Calculated properties

Formula  Space group  Functional  Remark  Energy of mixing from W2MoO9 and W2MoS9 in the Cmmm structure [meV/atom]
W2MoS8O  Cmmm  PET-OMAD-S (machine-learned potential)  doubtful: the cell and its end members may not have kept one structure  175.4